Computed values

- AlCo2Ni (P4/mmm, No. 123): PBEsol+SOC total magnetic moment per atom 0.71 μB/atom
- LaMn2Sb2 (P-3m1): r2SCAN+SOC total magnetic moment per atom 0.00 μB/atom
- Li2MnSe4Sn (I-4, No. 82), +3% isotropic strain within the (001) plane: SCAN total magnetic moment per atom 0.00 μB/atom
- full-Heusler CrFe2Ga: PBEsol+SOC (remark: doubtful: the run may have ended in a false, metastable or unconverged electronic or spin state) total magnetic moment per atom 0.10 μB/atom [measured: saturation moment per atom 0.65 μB (L2_1)]
- ordered MnCd0.5Hg0.5S1.5Se0.5 (Pm, No. 6), in the Zn2CdHgS3Se lattice: r²SCAN total magnetic moment per atom 1.25 μB/atom
- AlFeO2Sr6 (Fm-3m, No. 225), [111] axis strained uniaxially by -1%: r²SCAN total magnetic moment per atom 0.12 μB/atom
- Co2GeS4 (I-42m, No. 121), in the Mn2GeS4 lattice: GGA-PBEsol total magnetic moment per atom 0.00 μB/atom
- O2V(R), [110] axis strained uniaxially by +2%: r²SCAN total magnetic moment per atom 0.33 μB/atom
- Fe7Ga (I4/mmm, No. 139), -1.5% isotropic strain within the (110) plane: HSE total magnetic moment per atom 2.52 μB/atom
- ZrVS4 (P2/m): HSE06+D3(BJ) total magnetic moment per atom 0.17 μB/atom
- AgFr2I6Mo (Fm-3m, No. 225): mBJ total magnetic moment per atom 0.30 μB/atom
- NaMoCl6 (R-3), +2% uniaxial strain along [0001]: OFR2 total magnetic moment per atom 0.12 μB/atom